| Formula | Space group | Case | Theory | min. optical phonon freq. at Γ (imag. as negative) [1/cm] |
|---|---|---|---|---|
| chalcopyrite AgInSe₂ | #122 | - | r2SCAN+D4 | 21.47 |
| WZ InP | - | +4.5% shear strain between [11-20] and [1-100] | DFT (PBE) | 51.84 |
| Pb2TiMoO6 | P4/mmm | - | CHGNet 0.3.0 (machine-learned potential) | -127.1 |
| Mo₂S₂SeTe | #156 | +2% uniaxial strain along [0001], other dimensions held | PBE+D3(BJ) | 28.73 |
| Zn₄GeSiO₈ | #82 | - | SevenNet-l3i5+D3(BJ) (machine-learned potential) | 92.92 |
| CuIn₂SnO₆ | #187 | - | MACE-MPA-0 (machine-learned potential) | -32.35 |
| NiAs-type PtSb | #194 | +2% biaxial strain in the (11-20) plane, other dimensions held | PET-OMAD-S (machine-learned potential) | 42.56 |
| TiSiC₂ | #160 | - | MACE-MPA-0 (machine-learned potential) | 137.2 |
| PbCaO₂ | #187 | - | MACE-MPA-0 (machine-learned potential) | 84.65 |
| TaNbAl₆ | #65 | -2.25% biaxial strain in the (010) plane, other dimensions held | DFT (PBEsol) | 152.2 |
| BiVO4 | Cmmm | - | SevenNet-l3i5 (machine-learned potential) | 79.31 |
| Sn₂HfGeP₄ | #8 | - | PET-OMAD-S (machine-learned potential) | -61.90 |